Formula  Space group  Theory  Result
AcMnOTe2  C2/m  r²SCAN  absolute local spin moment on Mn including SOC 3.93 Bohr magnetons; total spin magnetization with SOC 4.15 μB per formula unit
FeCoSn4  I422  r²SCAN  absolute local spin moment on Fe including SOC 2.53 Bohr magnetons; absolute local spin moment on Co including SOC 1.33 Bohr magnetons
PbTc2O6  R-3m  r²SCAN  absolute local spin moment on Tc including SOC 0.73 Bohr magnetons
TlCr2Te4  R-3m  r²SCAN+rVV10  absolute local spin moment on Cr including SOC 3.18 Bohr magnetons; absolute local spin moment on Te including SOC 0.17 Bohr magnetons
LaPtO3  P2_1/m  r²SCAN  absolute local spin moment on Pt including SOC 0.32 Bohr magnetons; absolute local spin moment on O including SOC 0.13 Bohr magnetons; total spin magnetization with SOC 0.82 μB per formula unit
YbIr3B2  P6/mmm  r²SCAN  absolute local spin moment on Yb including SOC 0.24 Bohr magnetons
RbPu2SbS8  Cm  r²SCAN+rVV10  absolute local spin moment on Pu including SOC 3.83 Bohr magnetons; total spin magnetization with SOC 7.72 μB per formula unit
V2I3Br  C2/m  r²SCAN+U+rVV10  absolute local spin moment on V including SOC 2.60 Bohr magnetons
PuSb  Fm-3m  r²SCAN+rVV10  absolute local spin moment on Pu including SOC 4.81 Bohr magnetons
TlMnNpBr6  P-31c  r²SCAN+U+rVV10  absolute local spin moment on Mn including SOC 4.55 Bohr magnetons; absolute local spin moment on Np including SOC 3.62 Bohr magnetons
Hf4VN4  I4/m  r²SCAN  absolute local spin moment on V including SOC 1.31 Bohr magnetons; total spin magnetization with SOC 1.16 μB per formula unit
Gd2Hf2O7  Fd-3m  r²SCAN  absolute local spin moment on Gd including SOC 6.83 Bohr magnetons
Cu4ZnW5O20  P1  r²SCAN+U  absolute local spin moment on Cu including SOC 0.74 Bohr magnetons
LiMg2HgF8  Cmmm  r²SCAN  absolute local spin moment on Hg including SOC 0.33 Bohr magnetons
Fe4InSb12  Im-3  r²SCAN  absolute local spin moment on Fe including SOC 1.73 Bohr magnetons
KRuIO6  P312  r²SCAN  absolute local spin moment on Ru including SOC 1.15 Bohr magnetons; total spin magnetization with SOC 2.00 μB per formula unit
Ba6TlSb2I3  C2/m  r²SCAN+rVV10  absolute local spin moment on Tl including SOC 0.40 Bohr magnetons
YFe2I8  C2/m  r²SCAN+U+rVV10  absolute local spin moment on Fe including SOC 3.68 Bohr magnetons
Cr4SnSe8  R-3m  r²SCAN  absolute local spin moment on Se including SOC 0.16 Bohr magnetons
Hf5MnSb2  I4/mcm  r²SCAN  absolute local spin moment on Hf including SOC 0.14 Bohr magnetons; absolute local spin moment on Mn including SOC 2.63 Bohr magnetons; total spin magnetization with SOC 1.75 μB per formula unit
RbEuI3  Cmcm  r²SCAN+rVV10  absolute local spin moment on Eu including SOC 6.91 Bohr magnetons; total spin magnetization with SOC 6.98 μB per formula unit
SrBi4Cu3O12  Im-3  r²SCAN  absolute local spin moment on Cu including SOC 0.49 Bohr magnetons
ScCo2Sb  Fm-3m  r²SCAN  absolute local spin moment on Sc including SOC 0.21 Bohr magnetons; absolute local spin moment on Co including SOC 1.27 Bohr magnetons; total spin magnetization with SOC 2.00 μB per formula unit
CsMnPaSe3  Cmcm  r²SCAN+rVV10  absolute local spin moment on Mn including SOC 3.84 Bohr magnetons; absolute local spin moment on Pa including SOC 0.94 Bohr magnetons; total spin magnetization with SOC 3.07 μB per formula unit
V2PdPt3  Cmmm  r²SCAN  absolute local spin moment on V including SOC 1.65 Bohr magnetons
Pu2Br3Cl  C2/m  r²SCAN+U  absolute local spin moment on Pu including SOC 5.37 Bohr magnetons; total spin magnetization with SOC 11.74 μB per formula unit
YCrW2O8  P2/c  r²SCAN+U  absolute local spin moment on Cr including SOC 2.56 Bohr magnetons; absolute local spin moment on W including SOC 0.41 Bohr magnetons; total spin magnetization with SOC 4.96 μB per formula unit
RbPuO3(SeO3)  P1  r²SCAN  absolute local spin moment on Pu including SOC 0.91 Bohr magnetons; total spin magnetization with SOC 0.95 μB per formula unit
Au2RuCl6  C2/c  r²SCAN+rVV10  absolute local spin moment on Ru including SOC 1.07 Bohr magnetons; total spin magnetization with SOC 1.82 μB per formula unit
Rb2Sr2NpS6  C2/m  r²SCAN+rVV10  absolute local spin moment on Np including SOC 1.49 Bohr magnetons
Ag2ReCl7  C2/c  r²SCAN+rVV10  absolute local spin moment on Re including SOC 1.36 Bohr magnetons; total spin magnetization with SOC 1.95 μB per formula unit
LaNiTeO6  C2  r²SCAN+U  absolute local spin moment on Ni including SOC 0.99 Bohr magnetons; total spin magnetization with SOC 1.00 μB per formula unit